DFT (PBE) gives the neutral V_S defect in a sheet of TaS2 (with +4% equibiaxial in-plane strain applied to a 36-atom cell) a work function Φ of 5.68 eV.